Calculated properties

ScInAlN3 (P3m1) | AM05 (remark: doubtful: it includes the strain energy of another functional's geometry) | formation energy per atom -1.10 eV per atom
Ge3Si3N8 (R-3m) | RPBE | hole eff. mass (directional harmonic avg.) 0.819 m_0
VWS2Te2, 2D sheet, in-plane εxx = εyy = +3% | DFT (r2SCAN) | calculated VBM–CBM gap 0.00 eV
MgFBr (#194), +2.4% strain applied along the [1-100] axis | DFT (r2SCAN) | volume per atom 23.0 Å3/atom
WO3 (P4/nmm), -1% biaxial strain in the (001) plane | DFT (PBEsol) (remark: doubtful) | hole eff. mass (directional harmonic avg.) 1.619 m_0 | strain energy per atom 4.318 meV atom⁻¹
Rh2O3 (R-3c) | DFT (PBEsol) | average electron effective mass 2.62 m_0
titanium orthosilicate (#31) | DFT (PBEsol) | average electron effective mass 1.16 m_0
Ga6InSb7 (#44), +0.75% strain applied along the [010] axis | MACE-MPA-0 (machine-learned potential) | strain energy per atom 0.344 meV atom⁻¹ | tension-positive uniaxial stress 0.478 GPa
NbTaP2 (#156) | DFT (PBEsol) | formation energy per atom -0.14 eV per atom
Al2GaN2Sb (#4) | WC | average electron effective mass 0.26 m_0
beta-Zn2V2O7 (C2/m), at 6 GPa | rSCAN | calculated Eg (direct) 2.413 eV
Ni2Pd3MnFe2 (#38) | vdW-DF2 (remark: not the ground state) | volume per atom 14.7 Å3/atom